First-principles data

With r2SCAN meta-GGA, we obtain for Y₅Au₄In (P4/mmm) a bulk modulus B0 of 85 GPa.
Calculations on In₂V₂O₇ (Fd3̄m) with r2SCAN+U yield an elastic constant C11 of 373 GPa, an elastic constant C12 of 138 GPa and an elastic constant C44 of 43.5 GPa.
With r2SCAN meta-GGA, we obtain for YFeB₄ (Pbam) a ΔHf of -0.59 eV atom⁻¹.
With HSE06 hybrid DFT, we obtain for MgAl₂B₂₈ (Cm) a calculated electronic band gap of 1.04 eV.
Calculations on Er3Fe4Ge4 (Immm) with r2SCAN meta-GGA yield an Er-5d N(EF) per eV per Er atom of 0.47, a Fe-3d N(EF) per eV per Fe atom of 0.88, a Ge-4s N(EF) per eV per Ge atom of 0.011 and a Ge-4p N(EF) per eV per Ge atom of 0.14.
With r2SCAN meta-GGA, we obtain for La5Rh2Ga5 (C2/m) a number of electrons in occupied 4s states per Ga atom of 1.2, an occupied Ga 4s band center relative to the Fermi level of -6.11 eV, a number of electrons in occupied 4p states per Ga atom of 2.0 and an occupied Ga 4p band center relative to the Fermi level of -1.78 eV.
With HSE06 hybrid DFT, we obtain for CsPuO₄ (P2₁/c) a calculated smallest valence-to-conduction band separation at the same k-point of 3.24 eV.
With r2SCAN+rVV10, we obtain for C₁₁H₁₆N₄O₅ (P2₁) a valence-band separation Ev1 − Ev2 of 0.00 eV.
Calculations on PTeS3 (P21/c) with HSE06 hybrid DFT yield a calculated smallest valence-to-conduction band separation at the same k-point of 1.87 eV, a calculated E_gap with SO coupling of 1.81 eV and a calculated lowest direct bandgap including spin-orbit interaction of 1.89 eV.
With r2SCAN+rVV10, we obtain for Zn(O₂)F₂ (P2/c) a density-of-states mass md* for holes of 29 m₀, a hole effective density of states (Nv) at room temperature of 3.8e+21 cm^-3 and an E(VB) − E(VB−1) in the spin channel of the valence-band maximum of 0.00 eV.
Calculations on Nb2GaN (P63/mmc) with r2SCAN meta-GGA yield a Nb-4d N(EF) per eV per Nb atom of 0.48, a Ga-4s N(EF) per eV per Ga atom of 0.020, a Ga-4p N(EF) per eV per Ga atom of 0.053 and a N-2p N(EF) per eV per N atom of 0.062.
Calculations on GaTiI₄ (C2/m) with HSE06 hybrid DFT yield a largest unsigned sphere-projected magnetic moment among titanium sites of 0.97 Bohr magnetons.
Calculations on LaYPt₂Ge₄ (Immm) with r2SCAN meta-GGA yield an average net Bader charge per La atom of 1.59 e, an average net Bader charge per Y atom of 1.72 e, an average net Bader charge per Pt atom of -1.30 e and an average net Bader charge per Ge atom of -0.18 e.
Calculations on YSc₂Zn₂ (Cmcm) with r2SCAN meta-GGA yield a Fermi-level density of states of 0.96 per eV per atom.
With r2SCAN+rVV10, we obtain for AgSb₄Se₇ (P3̄m1) an average net Bader charge per Ag atom of 0.39 e, an average net Bader charge per Sb atom of 1.00 e and an average net Bader charge per Se atom of -0.63 e.
Calculations on CaRu₂SiP (I4mm) with r2SCAN meta-GGA yield a Vzz at the Ca nucleus of -3.01 ×10²¹ V/m², a ηQ(Ca) of 0.00, a Ca quadrupolar coupling constant CQ (absolute value) of 2.97 MHz, a position of the highest-frequency peak in the calcium NQR spectrum of 0.636 MHz, a Vzz at the Ru nucleus of 5.27 ×10²¹ V/m² and a ηQ(Ru) of 0.25.
With r2SCAN+rVV10, we obtain for Y₃ZrBi₅ (P6₃/mcm) an occupied Bi 6p band center relative to the Fermi level of -2.74 eV.
Calculations on MgAg₄Zn₅ (P4/mmm) with r2SCAN meta-GGA yield an average Bader volume of Mg of 6.1 Å3, an average Bader volume of Ag of 18.2 Å3 and an average Bader volume of Zn of 15.8 Å3.
Calculations on Mg₃Rh₂Zn₄ (C2/m) with r2SCAN meta-GGA yield a volume-normalized absorption cross section of a small nanosphere in water (400–700 nm) of 15 μm²/μm³ and a volume-normalized absorption cross section of a small nanosphere in water (700–1350 nm) of 6.0 μm²/μm³.
With r2SCAN meta-GGA, we obtain for La₆In₂O (Fm3̄m) a free-carrier plasma frequency of 2.45 eV, a vF,rms of 3.05 ×10⁵ m/s and a ρ0 × λ of 27.3 ×10⁻¹⁶ Ω m².
Calculations on Ba₄LaCrTi₄O₁₅ (Cmmm) with r2SCAN+U yield a nearest-neighbour bond length d(Ti–O) of 1.94 angstrom, a nearest-neighbour bond length d(Cr–O) of 1.99 angstrom, a nearest-neighbour bond length d(La–O) of 2.68 angstrom and a nearest-neighbour bond length d(Ba–O) of 2.75 angstrom.
Calculations on Tm2AlSi2 (Immm) with r2SCAN meta-GGA yield a perceptual lightness L* of 76, a CIELAB red-green coordinate a* of 0.00, a color parameter b* of 1 and a chroma in the CIE L*a*b* colour space of 1.
Calculations on Y₂ZrRh₂ (Immm) with r2SCAN meta-GGA yield a cell volume per atom of 22.1 A^3/atom.
With r2SCAN with spin–orbit coupling, we obtain for C14H12F2N6O2S (P-1) a hole-band spin splitting of 0.00 meV, an α (VB spin splitting) of 0.00 eV Å, a magnitude of the conduction-band spin splitting of 0.00 meV and a coefficient α of the linear-in-k spin splitting in the conduction band of 0.00 eV Å.